Simulation summary

Cu5 Pd1 (P$\bar{6}$2m, #189) by SevenNet-0 (machine-learned potential) → E$_{form}$ -0.1 eV/atom